Computed values

crystal; symmetry; functional; remark; result
Fe1 Li2 O8 S2; P21/c, #14; r2SCAN+U; -; "nearest-neighbour bond length d(S–O) 1.46 Å; nearest-neighbour bond length d(Li–O) 1.91 Å; nearest-neighbour bond length d(Fe–O) 2.11 Å"
F3 O1 W1; P212121, #19; r2SCAN+U; without LO-TO splitting; ω_max(Γ) 920 cm-1